DFT results

Q: What does HSEsol give for Tl2Mg12Zn12Te13Se13 in #1?
A: The formation energy per atom is -0.9 eV/atom.

Task: estimate the DFT-r2SCAN result for Rb2MgZn2Si2H10 in #2.
Answer: formation energy per atom -0.2 eV/atom

Q: What does r2SCAN+rVV10 give for PdHf2Te2 in #139?
A: The formation energy per atom is -0.7 eV/atom.

Q: What does DFT-r2SCAN give for orthorhombic indium vanadate?
A: The formation energy per atom is -2.3 eV/atom.

Task: estimate the DFT-r2SCAN result for Fe21Ge4BAs3 in #164.
Answer: formation energy per atom 0.0 eV/atom

Q: What does r2SCAN+rVV10 give for Ti6CoSi2 in #189?
A: The formation energy per atom is -0.6 eV/atom.

Task: estimate the DFT-r2SCAN result for iron diboride in #11.
Answer: formation energy per atom -0.1 eV/atom

Task: estimate the r2SCAN+rVV10 result for NaLi3Si4O10 in C2/m.
Answer: formation energy per atom -2.8 eV/atom